Simulation summary

According to harmonic transition-state theory on RPBE//rev-vdW-DF2, the reaction Si3H8* → SiH3SiH2* + SiH3* on Si-terminated MnP-type RhSi(011) (axes b < a < c) (remark: it probably has a faster way to split; only an estimate, as no saddle converged; the reactant is unbound in this method, so this means little) has a log10(kf/s⁻¹) at 200 °C of 5.7, a log10(kf/s⁻¹) at 300 °C of 7.1 and a log10(kf/s⁻¹) at 400 °C of 8.2.